compound & case & method & remark & length of the shortest aluminum–oxygen bond [angstrom] & longest Al–O bond [angstrom] \\
\hline
Al$_{2}$O$_{3}$ (amorphous, 7.2 surface OH per nm²) & surface Al atom (bonded to 4 O; 3.0 Å below the adsorbate-free surface's top heavy atom) beside reacted W(NtBu)2(NMe2)2 (turned into C12H31N4W (with H from the slab, on O)), coverage 0.45 per nm² & r²SCAN+rVV10 & one small patch, and a learned potential made the glass; the surface is metastable, as it has a lower form; other products may be lower & 1.74 & 1.81 \\